| crystal | symmetry | case | functional | remark | WF [eV] |
|---|---|---|---|---|---|
| Cr$_2$NiB$_2$ | Immm | (100) surface plane, 10.6 Å film | DFT-HSE06 | - | 4.39 |
| Hf3Te | I-4 | (110) surface, 7.9 Å film | optB86b-vdW | - | 3.99 |
| Ta$_5$Nb$_3$ | P4/mmm | (110) surface plane, 9.3 Å film | DFT-HSE06 | - | 4.85 |
| LaCoBN | P4/nmm | (100) surface, 5.5 Å film | HSEsol+SOC | - | 3.08 |
| YPdBC | - | (100) surface slab, about 9 Å thick (on the ordered crystal's own axes), with Rh for the outermost Pd | DFT-r2SCAN | - | 3.83 |
| CrTaC2 | P4/mmm | (110) surface, 6.5 Å film | DFT-HSE06 | doubtful | 4.35 |
| Ti2W3 | - | (0001) film, about 9 Å thick ({111} on the underlying cubic axes) | DFT-r2SCAN | - | 3.53 |
| Ti$_3$Ta | Imm2 | (100) surface plane, 5.6 Å film | SOGGA | - | 3.40 |
| VSn | - | (10$\bar{1}$1) surface slab, about 8 Å thick | DFT-PBEsol | - | 4.44 |
| Ta$_7$Mo | I4/mmm | (100) surface plane, 4.6 Å film | r²SCAN+rVV10 | - | 4.74 |
| Nb$_2$VC$_2$ | - | (001) surface slab, about 11 Å thick (on the ordered crystal's own axes), with W for the outermost V | MS-B86bl | - | 3.34 |
| Sc$_2$BiTe | R$\bar{3}$m | (11$\bar{2}$0) surface plane, 4.2 Å film | DFT-PBEsol | - | 3.68 |
| Y$_2$N | R$\bar{3}$m | (11$\bar{2}$0) surface plane, 8.7 Å film | MS0 | - | 3.13 |
| BaLaAu$_2$Sn$_2$ | P$\bar{3}$m1 | (11$\bar{2}$0) surface plane, 7.2 Å film | DFT-PBEsol | - | 3.66 |
| Ni$_3$GeSi$_2$ | - | (001) surface slab, about 8 Å thick ({101} on the underlying tetragonal axes), with Pd for the outermost Ni | DFT-HSE06 | - | 4.45 |
| Mn2FeAl3 | P4/mmm | (101) surface, 5.4 Å film | DFT-PBEsol | - | 4.04 |